Computed values

DFT-PBEsol run on Pd3ZnIn2 in P4/mmm, (101) surface, 12.0 Å film finished: D(E) averaged from about 0.2 eV below to about 0.2 eV above EF = 0.385 states/eV per atom
SCAN run on ordered Hf1.5Zr0.5CTe in P3m1 finished: D(E) averaged from about 0.4 eV below to about 0.4 eV above EF = 0.229 states/eV per atom
r2SCAN+SOC run on Ba6GaSb2 in P31m finished: D(E) averaged from about 0.4 eV below to about 0.4 eV above EF = 0.957 states/eV per atom
DFT-r2SCAN run on Sc2ZnGa, (110) film, about 9 Å thick, with Al for the outermost Ga finished: vacuum work function = 3.75 eV
DFT-PBEsol run on ordered Cd0.2Zn0.8S0.6Te0.4 in Imm2 finished: bulk elastic modulus = 62 GPa
r2SCAN+rVV10 run on MnPdO4 in C2/m, neutral O vacancy (next to 1 Mn and 2 Pd), 36-atom cell (remark: not the ground state) finished: calculated largest gap near EF = 0.735 eV, calculated HOMO-LUMO energy gap ΔEHL = 0.735 eV
r2SCAN+SOC run on Sr2In7Ge in P-4m2, neutral Sr self-interstitial (Sr_i), 30-atom host supercell, chemical potentials taken from the elemental phases (remark: doubtful: it includes the strain energy of another functional's geometry) finished: formation energy = 2.70 eV
DFT-PBEsol run on CsO3 (001) surface in P21/c, 3.9 Å thick film (remark: doubtful: the cells may differ in a second way, such as a distortion that only some of them made, so their differences needn't come from the stated change) finished: calculated energy gap = 0.26 eV
DFT-HSE06 run on K2SrThS4 in P2/m finished: calculated largest gap near EF = 3.275 eV, calculated HOMO-LUMO energy gap ΔEHL = 3.275 eV
DFT-HSE06 run on Mg5STeSe3 in Cm finished: mixing energy relative to Mg5SSe4 and Mg5STe4 in the Imm2 structure = 7.996 meV atom⁻¹
r2SCAN+SOC run on ZrAgAl (110) surface in I4mm, 10.7 Å thick film finished: vacuum work function = 3.99 eV
PET-OMat-S (machine-learned potential) run on In2GaB7N10 in P1 finished: VRH shear modulus G = 169.8 GPa, Young's modulus (Voigt–Reuss–Hill average) = 416.6 GPa, highest phonon frequency at q = 0 for the cell used in the calculation = 1053 cm^-1, mixing energy relative to InGa4N5 and InB4N5 in the Cm structure = 59.34 meV atom⁻¹, ν (Hill average) = 0.226, polycrystalline longitudinal sound velocity = 9.473 km s⁻¹
rVV10 run on CoAl3 (0001) surface in P63/mmc, 7.5 Å thick film (remark: doubtful: it includes the strain energy of another functional's geometry) finished: E_surf = 1.62 J/m^2
DFT-r2SCAN run on NbRu3Si2 in P4/mmm, neutral Ru vacancy (V_Ru) (14-fold site), 24-atom host supercell, chemical potentials taken from the elemental phases finished: formation energy = 1.92 eV
DFT-r2SCAN run on Y6PdNi in Pmc21, Sc substituting for Y (Sc_Y) (site 2 of 4), 1 in every 24 substituted finished: substitution energy = 0.15 eV
DFT-r2SCAN run on GdPd2Si2 in Fmmm finished: polycrystalline longitudinal sound velocity = 5.156 km s⁻¹, transverse wave speed cT in a polycrystalline solid = 2.706 km s⁻¹, θD from the mean sound velocity = 349.3 K
DFT-PBEsol run on VCoAs, (110)-oriented slab, about 8 Å thick, orientation given in the ordered crystal's axes, with iron in place of the outermost cobalt finished: D(E) averaged from about 0.2 eV below to about 0.2 eV above EF = 0.413 states/eV per atom, spin polarization near the Fermi level = 27.89 %, maximum spin magnetic moment on a single atom = 0.654 μ_B
DFT-PBEsol run on KBa3Ru2O9 in P-3m1, P substituting for O (5-fold site), 1 in 18 (remark: not the ground state; doubtful: the cell isn't fully relaxed) finished: substitution energy = 3.66 eV
mBEEF run on VOF3 in Cmc21, 2D sheet, 2L finished: electron affinity χ = 6.66 eV
optB86b-vdW run on L12 TaCo3 in Pm-3m finished: D(E) averaged from about 0.4 eV below to about 0.4 eV above EF = 1.091 states/eV per atom
DFT-PBEsol run on BaSrPbF6 in Imm2 finished: hole effective mass mh* harmonically averaged over directions = 2.998 m₀, VRH shear modulus G = 26.61 GPa, Young's modulus (Voigt–Reuss–Hill average) = 70.78 GPa, highest phonon frequency at q = 0 for the cell used in the calculation = 316.3 cm^-1, mixing energy relative to Ba2PbF6 and Sr2PbF6 in the Immm structure = 5.875 meV atom⁻¹, ν (Hill average) = 0.330
DFT-r2SCAN run on Nb2CuCS2 in P3m1 finished: a-axis length = 3.361 Å, c-axis length = 9.006 Å
DFT-PBEsol run on ordered InP0.25As0.5Sb0.25 in I-42m finished: heat of formation = -0.16 eV/atom
GAM run on ZrNiGe (100) surface in Pnma, 9.8 Å thick film finished: calculated energy gap = 0.00 eV